[DFT (PBEsol)] hexagonal germanium dioxide, uniaxial strain ∥ [1-100]: +1.5%: mean electron mass = 0.40 electron masses
[r2SCAN meta-GGA] GaAl5P5As (space group P3m1): mean electron mass = 0.33 electron masses